{"compound": "TaGe", "space_group": "P2_13", "method": "isotropic Eliashberg theory in PBEsol", "superconducting transition temperature from isotropic Eliashberg theory [K]": 0.0}
{"compound": "Nb2BN", "space_group": "Cmcm", "method": "isotropic Eliashberg theory in PBEsol", "superconducting transition temperature from isotropic Eliashberg theory [K]": 1.7}
{"compound": "La2ZnO2", "space_group": "I4/mmm", "method": "isotropic Eliashberg theory in r²SCAN", "superconducting transition temperature from isotropic Eliashberg theory [K]": 3.8}
{"compound": "ZrW7", "space_group": "P4/mmm", "method": "isotropic Eliashberg theory in r²SCAN", "superconducting transition temperature from isotropic Eliashberg theory [K]": 0.0}